According to DFT-r2SCAN, an O atom (bonded to 2 In, 1 Ga and 1 Zn; 3.49 Å from the defect) at interstitial H (charge -1; as a hydroxyl; nearest metals Ga at 2.3 Å, Ga at 2.4 Å, Zn at 2.4 Å, In at 2.6 Å and Zn at 2.7 Å) in a-InGaZnO4 (remark: such values missed their lab check; a learned potential made the glass; it may ionize in a larger cell; metals trap two of the electrons, and in HSE06 such forms are almost never as stable as charge +1; includes a lasting rearrangement of the glass) has a quadrupole coupling C_Q of ¹⁷O of -2.81 MHz and a field-gradient asymmetry η of 0.59.